The point defect W$_{C}$ in 4H-silicon carbide in P6$_3$mc, hexagonal (4H polytype, C(h) site, +3 charge state, 1 unpaired electron, off-site W akin to an interstitial adjacent to a vacancy) was studied in HSE06 (remark: from a small supercell, whose images affect the defect strongly), where its interatomic distance from W to each of its 2 nearest C among the neighbours of W and of its original site equals 2.16 Å, its k$_{stretch}$(W–C) for the 2 nearest C neighbouring W or its starting site equals 12.0 eV/Å², its shortest W–Si distance among the neighbors of W and of its initial site equals 2.23 Å, its W–Si bond-stretching force constant (closest Si atom among the neighbours of W and of its original site) equals 20.5 eV/Å², its distance r(W–Si) for the 2nd to 3rd nearest of the Si atoms adjacent to W or to its site before relaxation equals 2.35 Å and its k$_{stretch}$(W–Si) for the 2nd–3rd nearest Si neighbouring W or its starting site equals 12.9 eV/Å².